Computed values

Formula; Symmetry; System; measured; Method; Result
NaCl-type RhN; -; -; -; DFT-r2SCAN; "density 9.72 g/cm³; cohesive energy 4.33 eV/atom; states at Fermi level 1.249 per eV per atom"
Cr2MnB3; Cmcm; -; -; DFT-PBE; formation energy -0.51 eV/atom
AlCoBO4; Imma, #74; -; -; r2SCAN+U; "largest atomic moment 2.53 μB; magnetisation 0.00 T; lead of parallel spins over the best other order -15 meV per magnetic atom"
CuTlSe; Pnma, #62; -; -; DFT-HSE06; calculated least direct gap 0.98 eV
Y3ScO6; Cmc21; -; -; the learned potential PET-MAD, at its own relaxed structure and not DFT's; "volume, as a learned potential alone relaxes it 13.50 Å³ per atom; formation energy, as a learned potential alone relaxes it -3.830 eV per atom; energy above rivals, as a learned potential alone relaxes it 69 meV per atom"
BiMgLi2; F-43m, #216; -; -; DFT-r2SCAN; volume 22.2 Å³/atom
IrLaGe; Pnma, #62; no spin; -; DFT-r2SCAN; "shear modulus 57 GPa; Young's modulus 146 GPa"
MnZnSe2; R3m, #160; -; -; DFT-r2SCAN; "largest atomic moment 4.23 μB; magnetisation 0.00 T; lead of parallel spins over the best other order -93 meV per magnetic atom"
Co7Fe4Mn4Si5; R3m, #160; -; -; DFT-r2SCAN; formation energy -0.39 eV/atom
NiPbCs2Br6; P-6m2, #187; -; -; DFT-r2SCAN; "density 4.60 g/cm³; energy above competing phases 32 meV/atom; cohesive energy 3.04 eV/atom"
OsUPN; P4/nmm, #129; -; -; DFT-r2SCAN; net magnetic moment 0.44 μB/atom
MgS; F-43m; -; -; DFT-r2SCAN; calculated band gap 4.12 eV
NiNa3F6; P2_1/m, #11; -; -; r2SCAN+U; "largest atomic moment 0.92 μB; magnetisation 0.00 T; lead of parallel spins over the best other order -33.8 meV per magnetic atom"
Sr2CoSbO6; P-1; transition: Néel; Sr2CoSbO6 (phase not stated): Néel temperature = 35 K (approximate); PBE+U linear response, Monte Carlo; Néel temperature by linear response 84 K
Co3LiNaS4; P3m1, #156; -; -; r2SCAN+rVV10; "density 3.52 g/cm³; energy above competing phases 39 meV/atom; cohesive energy 4.10 eV/atom"
PtTi6Ge; Pm-3, #200; -; -; DFT-PBEsol; net magnetic moment 0.00 μB/atom